Ga replacing Pd in Pd2Ti (space group I4/mmm) (on 1 of 18 sublattice sites) was studied in GGA-PBEsol, where its density of states within about 0.4 eV of the Fermi level equals 0.591 states/eV per atom.

Within HISS, As replacing Ge (site 7 of 7) in Ni3Pt5Ge7Si (space group Pm) (on 1 of 21 sublattice sites) is found to have a density of states within about 0.4 eV of the Fermi level of 0.214 states/eV per atom.